{"formula": "BaAu2Al3 (110) surface", "sg": "C2/m, No. 12", "case": "12.5 Å slab", "xc": "PET-OMat-S (machine-learned potential)", "surface energy σ [J/m²]": 0.76}
{"formula": "tetragonal CeC2", "sg": "I4/mmm", "case": "(110) surface, 13.1 Å film", "xc": "r2SCAN meta-GGA", "surface energy σ [J/m²]": 0.83}
{"formula": "Ti3MoRu2 (110) surface", "sg": "P4/mmm, No. 123", "case": "8.7 Å slab", "xc": "DFT (PBEsol)", "surface energy σ [J/m²]": 2.74}
{"formula": "BaCd2 (110) surface", "sg": "Imma, No. 74", "case": "4.4 Å slab", "xc": "DFT (PBEsol)", "surface energy σ [J/m²]": 0.63}
{"formula": "MgRuCoSi (110) surface", "sg": "F-43m, No. 216", "case": "10.3 Å slab", "xc": "HSE06 hybrid DFT", "remark": "doubtful: it includes the strain energy of another functional's geometry", "surface energy σ [J/m²]": 2.02}
{"formula": "Au5Ag4 (100) surface", "sg": "I4/mmm, No. 139", "case": "17.3 Å slab", "xc": "r2SCAN+D4", "surface energy σ [J/m²]": 1.39}
{"formula": "Ba2PbF6 (001) surface", "sg": "Immm, No. 71", "case": "6.4 Å slab", "xc": "vdW-DF", "remark": "doubtful: it includes the strain energy of another functional's geometry", "surface energy σ [J/m²]": 0.64}
{"formula": "Ta2InSe2S2 (100) surface", "sg": "Imm2, No. 44", "case": "5.1 Å slab", "xc": "HSE06 hybrid DFT", "remark": "doubtful: it includes the strain energy of another functional's geometry", "surface energy σ [J/m²]": 0.89}
{"formula": "MgIn2", "sg": "P-62m", "case": "(10-10) surface, 9.7 Å film", "xc": "DFT-LDA", "remark": "doubtful: it includes the strain energy of another functional's geometry", "surface energy σ [J/m²]": 0.69}
{"formula": "Pd4Cu3Ga2 (10-10) surface", "sg": "P-3m1, No. 164", "case": "7.2 Å slab", "xc": "DFT (PBEsol)", "surface energy σ [J/m²]": 1.74}
{"formula": "TiCoPtGa (100) surface", "sg": "I-4m2, No. 119", "case": "9.6 Å slab", "xc": "PET-OMat-S (machine-learned potential)", "surface energy σ [J/m²]": 1.94}
{"formula": "MgLa2Cu2", "sg": "P4/mbm", "case": "(101) surface, 5.2 Å film", "xc": "optPBE-vdW", "remark": "doubtful: it includes the strain energy of another functional's geometry", "surface energy σ [J/m²]": 1.05}